## La₂Ag₄CaCd [P4/mmm]
MACE-MPA-0 (machine-learned potential) results
E_f: -0.30 eV atom⁻¹

## Li2AgSn [F-43m]
PET-MAD-S 1.6 (machine-learned potential) results
E_f: -0.38 eV atom⁻¹

## Li2TaSbO6 [P4/m]
DFT (PBE) results
E_f: -2.04 eV atom⁻¹

## Sc₅InN₆ [C2/m]
PET-OMAD-S (machine-learned potential) results
E_f: -1.70 eV atom⁻¹

## MgCd₄S₄Se [R3m]
PW91 results
E_f: -0.85 eV atom⁻¹

## Ca₂SnO₄ [P2₁/c]
DFT (PBEsol) results
E_f: -2.41 eV atom⁻¹

## LuCdGe [P63mc]
AM05 results
remark: doubtful
E_f: -0.40 eV atom⁻¹

## Nb₂CPb [P6₃/mmc]
r2SCAN meta-GGA results
E_f: -0.39 eV atom⁻¹

## RbGeI3 [P21/m]
DFT (PBE) results
E_f: -0.93 eV atom⁻¹

## Li5MoNAs2 [P4/mmm]
DFT (PBEsol) results
E_f: -0.52 eV atom⁻¹

## AlB5N6 [Amm2]
r2SCAN+rVV10 results
remark: doubtful: it includes the strain energy of another functional's geometry
E_f: -1.18 eV atom⁻¹

## TaMoS₂Te₂ [P6̄m2]
DFT (PBE) results
remark: doubtful: it includes the strain energy of another functional's geometry
E_f: -0.62 eV atom⁻¹